Within r2SCAN on HSE06 geometries, Os_Si in β-N4Si3 (charge +1, spin 1/2, about Cs symmetry, nucleus: Os with 4 N at 1.84 to 1.96 Å, part of the defect and with the most spin) is found to have a spin-up minus spin-down electron count in the atom's Voronoi cell of 0.540 electrons.

Mo_i in 4H-CSi (4H polytype, charge +2, spin 1, about Cs symmetry, nucleus: Si with 4 C at 1.86 to 1.88 Å, 3.97 Å from the atom with the most spin) was studied in DD-PBE0 on HSE06 geometries (remark: the ground state is unsure), where its spin-up minus spin-down electron count in the atom's Voronoi cell equals 0.010 electrons.

Within DD-PBE0 on HSE06 geometries, C on O's site next to N on O's site in monoclinic ZrO2 in P21/c (charge 0, spin 1/2, on the O site with 4 Zr at a mean 2.21 Å and the O site with 3 Zr at a mean 2.09 Å, about C1 symmetry, nucleus: Zr with 6 O at 2.07 to 2.31 Å and 1 C at 2.41 Å, 3.69 Å from the atom with the most spin) (remark: this charge is never the stable one) is found to have a spin-up minus spin-down electron count in the atom's Voronoi cell of 0.067 electrons.

Within HSE, a vacancy of Zr in ZrSiO4 in I41/amd (charge -1, spin 1/2, about C1 symmetry, nucleus: Si with 4 O at 1.61 to 1.70 Å, 1.7 Å from the atom with the most spin) (remark: this charge is never the stable one; the state is in doubt) is found to have a spin-up minus spin-down electron count in the atom's Voronoi cell of -0.004 electrons, an integrated s spin density inside the atomic PAW sphere of -0.004 electrons, a PAW-sphere p spin population of the atom of -0.009 electrons and an atomic d spin population ρ_d (PAW sphere) of 0.003 electrons.

Within DD-PBE0 on HSE06 geometries, the (Sc_Al + Si_Al) complex in wurtzite AlN in P63mc (charge 0, spin 1/2, about C1 symmetry, nucleus: Al with 4 N at 1.87 to 1.90 Å, 5.32 Å from the atom with the most spin) is found to have a spin-up minus spin-down electron count in the atom's Voronoi cell of 0.009 electrons.

The (Ga_Hf + Y_Zr) complex in HfO4Zr in Pc (polar orthorhombic phase, Hf and Zr in alternate (001) planes, charge -1, spin 1/2, about C1 symmetry, nucleus: Y with 8 O at 2.13 to 3.05 Å, part of the defect, 2.42 Å from the atom with the most spin) was studied in PBEsol on HSE06 geometries (remark: this charge is never the stable one), where its spin-up minus spin-down electron count in the atom's Voronoi cell equals -0.003 electrons.

Mn_Si in sinoite (N2OSi2) (charge -2, spin 5/2, about C1 symmetry, nucleus: Si with 1 O at 1.64 Å and 3 N at 1.64 to 1.75 Å, 3.0 Å from the atom with the most spin) was studied in r2SCAN on HSE06 geometries, where its spin-up minus spin-down electron count in the atom's Voronoi cell equals 0.014 electrons.

Mn_Sn in rutile O2Sn in P42/mnm (charge 0, spin 3/2, about D2h symmetry, nucleus: Mn with 6 O at 1.94 to 1.96 Å, part of the defect and with the most spin) was studied in HSE, where its spin-up minus spin-down electron count in the atom's Voronoi cell equals 3.064 electrons, its integrated s spin density inside the atomic PAW sphere equals 0.018 electrons, its PAW-sphere p spin population of the atom equals 0.030 electrons and its atomic d spin population ρ_d (PAW sphere) equals 3.017 electrons.

Within PBEsol on HSE06 geometries, the (Pt_Si + Li_i) complex in diamond cubic Si (charge -1, spin 1, about Cs symmetry, nucleus: Si with 4 Si at 2.35 to 2.36 Å, 3.82 Å from the atom with the most spin, mean of 2 alike) (remark: the ground state is unsure; sensitive to the k-mesh) is found to have a spin-up minus spin-down electron count in the atom's Voronoi cell of 0.033 electrons.

Zn_Hf in HfO4Si in I41/amd (charge -1, spin 1/2, about Cs symmetry, nucleus: O with 1 Si at 1.57 Å and 1 Hf at 2.09 Å, 2.54 Å from the atom with the most spin) was studied in r2SCAN on HSE06 geometries (remark: this charge is never the stable one), where its spin-up minus spin-down electron count in the atom's Voronoi cell equals 0.125 electrons.

Si on Hf's site next to interstitial Cu in monoclinic HfO2 in P21/c (charge +2, spin 1/2, about C1 symmetry, nucleus: Hf with 7 O at 2.08 to 2.21 Å and 1 Cu at 2.74 Å, 2.74 Å from the atom with the most spin) was studied in DD-PBE0 on HSE06 geometries, where its spin-up minus spin-down electron count in the atom's Voronoi cell equals -0.004 electrons.

Within HSE, a vanadium atom occupying a Si lattice site in zinc-blende GeSi (an ordered alloy, charge -1, spin 1, about Td symmetry, nucleus: Ge with 3 Si at 2.38 to 2.39 Å and 1 V at 2.47 Å, 2.47 Å from the atom with the most spin, mean of 4 alike) is found to have a spin-up minus spin-down electron count in the atom's Voronoi cell of -0.045 electrons, an integrated s spin density inside the atomic PAW sphere of -0.014 electrons, a PAW-sphere p spin population of the atom of -0.040 electrons and an atomic d spin population ρ_d (PAW sphere) of 0.008 electrons.

The (Hf_La + H_i) complex in hexagonal La2O3 in P-3m1 (charge -1, spin 1/2, about Cs symmetry, nucleus: La with 7 O at 2.33 to 2.76 Å, 4.07 Å from the atom with the most spin, mean of 2 alike) was studied in r2SCAN on HSE06 geometries (remark: a lower, rearranged state exists; the cell is far too small for this state), where its spin-up minus spin-down electron count in the atom's Voronoi cell equals 0.005 electrons.

Within HSE, Bi on Ge's site next to a vacancy of Ge in diamond-cubic Ge in Fd-3m (at the measured lattice, charge -2, spin 1/2, about Cs symmetry, nucleus: Bi with 4 Ge at 2.73 to 3.20 Å, part of the defect, 3.29 Å from the atom with the most spin) (remark: probably depends on the cell's size; sensitive to the k-mesh) is found to have a spin-up minus spin-down electron count in the atom's Voronoi cell of 0.003 electrons, an integrated s spin density inside the atomic PAW sphere of -0.001 electrons, a PAW-sphere p spin population of the atom of -0.007 electrons and an atomic d spin population ρ_d (PAW sphere) of 0.005 electrons.

Within HSE, N on O's site next to a vacancy of O in cubic Y2O3 in Ia-3 (charge 0, spin 1/2, about C1 symmetry, nucleus: Y with 4 O at 2.19 to 2.38 Å and 1 N at 2.20 Å, 3.71 Å from the atom with the most spin) is found to have a spin-up minus spin-down electron count in the atom's Voronoi cell of 0.116 electrons, an integrated s spin density inside the atomic PAW sphere of 0.003 electrons, a PAW-sphere p spin population of the atom of 0.022 electrons, an atomic d spin population ρ_d (PAW sphere) of 0.027 electrons and a f-electron spin density integrated over the atomic PAW sphere of 0.003 electrons.

Within PBEsol on HSE06 geometries, Rh_Al in alpha-Al2O3 in R-3c (charge +2, spin 1, about C1 symmetry, nucleus: Rh with 6 O at 1.84 to 1.98 Å, part of the defect and with the most spin) is found to have a spin-up minus spin-down electron count in the atom's Voronoi cell of 0.955 electrons.

Mo on In's site in bixbyite In2O3 in Ia-3 (charge +2, spin 1/2, on the In site with 6 O at a mean 2.19 Å, about C2 symmetry, nucleus: Mo with 6 O at 1.87 to 2.19 Å, part of the defect and with the most spin) was studied in r2SCAN on HSE06 geometries, where its spin-up minus spin-down electron count in the atom's Voronoi cell equals 0.794 electrons.

Within r2SCAN on HSE06 geometries, Co on Ti's site in tetragonal SrTiO3 in I4/mcm (charge -2, spin 3/2, about Ci symmetry, nucleus: Co with 6 O at 2.05 Å, part of the defect and with the most spin) (remark: some of the distortion may be the host's own) is found to have a spin-up minus spin-down electron count in the atom's Voronoi cell of 2.676 electrons.

A vanadium atom occupying a Ti lattice site in anatase O2Ti (charge -1, spin 1, about C2v symmetry, nucleus: V with 6 O at 1.93 to 2.07 Å, part of the defect and with the most spin) was studied in PBEsol on HSE06 geometries, where its spin-up minus spin-down electron count in the atom's Voronoi cell equals 1.436 electrons.

Within HSE, Mg on Ga's site next to a vacancy of P in zinc-blende GaP in F-43m (charge +1, spin 1/2, about C3v symmetry, nucleus: P with 3 Ga at 2.32 to 2.35 Å and 1 Mg at 2.46 Å, 4.65 Å from the atom with the most spin, mean of 3 alike) (remark: this charge is never the stable one) is found to have a spin-up minus spin-down electron count in the atom's Voronoi cell of 0.011 electrons and a PAW-sphere p spin population of the atom of 0.006 electrons.

Within PBEsol on HSE06 geometries, Mo_Zn in B4 OZn (charge +2, spin 1, about C3v symmetry, nucleus: Mo with 5 O at 1.91 to 2.19 Å, part of the defect and with the most spin) is found to have a spin-up minus spin-down electron count in the atom's Voronoi cell of 1.499 electrons.

Within DD-PBE0 on HSE06 geometries, the (Ti_Mg + V_Mg) complex in rock-salt MgO (charge -2, spin 1, about C2v symmetry, nucleus: Ti with 6 O at 2.09 to 2.21 Å, part of the defect and with the most spin) is found to have a spin-up minus spin-down electron count in the atom's Voronoi cell of 1.692 electrons.